Calculated properties

- Hf3TiO8 in I-42m: SevenNet-0 (machine-learned potential) (remark: doubtful: the cell and its end members may not have kept one structure) formation energy referenced to the P42/nmc phases of HfO₂ and TiO₂ -32.80 meV per atom